Calculated properties

According to GGA-PBEsol, Co in P63/mmc (stretched along [2-1-13], otherwise unconstrained) (remark: past the first instability in PBEsol) has a shortest Co-Co distance (among the unstrained crystal's neighbours, at the highest stress) of 2.41 Å and a longest Co-Co distance (among the unstrained crystal's neighbours, at the highest stress) of 2.70 Å.